First-principles data

[r2SCAN meta-GGA] interface between Hf2Ga and diamond(001): γ_int = 2.09 J/m^2
[r2SCAN meta-GGA] interface between Ti3Pd5 and ZnTe(001): γ_int = 0.52 J/m^2
[r2SCAN+rVV10 with HSE06 band edges] ScN(100) [Fm-3m] covered by LaS(100) [Fm-3m] (remark: this method failed a lab check: a barrier's change between two metals on one substrate): n-type SBH = -0.08 eV, p-type SBH = 1.01 eV
[r2SCAN+rVV10] CaZn2P2(0001) [P-3m1] on a La2O3(0001) [P-3m1] substrate: work of separation (WoS) = 1.47 J/m^2, shortest nearest-neighbor distance across the interface = 2.06 Å, interfacial dipole energy = 1.60 eV
[r2SCAN meta-GGA] crystalline MoW/amorphous HfO2 interface (remark: a learned potential made the glass): vacuum work function of the separated metal slab = 4.610 eV, unrelaxed W_sep = 2.521 J/m^2
[r2SCAN+rVV10] MoS2(0001) [R3m] on an AlAs(110) [F-43m] substrate: work of separation (WoS) = 0.25 J/m^2, shortest nearest-neighbor distance across the interface = 3.44 Å, interfacial dipole energy = 0.14 eV
[r2SCAN with HSE06 band edges] PdCu on 6H-SiC(0001) (remark: this method failed its lab check): n-type SBH = 1.35 eV, p-type SBH = 1.56 eV
[r2SCAN+rVV10] Ag(111) in contact with V-terminated V3Si(001): interfacial cleavage energy = 2.31 J/m^2, work of adhesion Wad (at most 2γ_metal) = 2.31 J/m^2, wetting angle θ = 30 deg, interfacial distance = 1.74 Å
[r2SCAN+rVV10 with HSE06 band edges] ScNbO4(010) [P2/c] covered by HfB2(10-11) [P6/mmm] (remark: this method failed a lab check: a barrier's change between two metals on one substrate): n-type SBH = 1.05 eV, p-type SBH = 4.09 eV
[r2SCAN meta-GGA] interface between LaPt5 and GaSb(110): γ_int = 0.09 J/m^2
[r2SCAN+rVV10 with HSE06 band edges] GeSb2Te4(0001) [R-3m]/CaBr2(100) [Pnnm]: valence band step from CaBr2 to GeSb2Te4 = 3.91 eV
[r2SCAN+rVV10] P-3m1 Ta2C(01-11) on Pm-3m NiAl(110): work of separation (WoS) = 3.29 J/m^2, shortest nearest-neighbor distance across the interface = 2.00 Å, work function of Ta2C minus that of NiAl = -0.41 eV